{"compound": "Ti₅ThMg₄O₁₆", "space_group": "Cm, No. 8", "system": "(010) face", "method": "r2SCAN meta-GGA", "surface energy [J/m²]": 0.94}
{"compound": "Ca2GaSnN", "space_group": "P21/m", "system": "(001) surface", "method": "r2SCAN meta-GGA", "surface energy [J/m²]": 0.82}
{"compound": "Ir₆Sr₄O₁₉", "space_group": "I23, No. 197", "system": "(100) face", "method": "GGA-PBEsol", "surface energy [J/m²]": 0.98}
{"compound": "CO", "space_group": "Pnma", "system": "(010) surface", "method": "r²SCAN+rVV10", "surface energy [J/m²]": 0.06}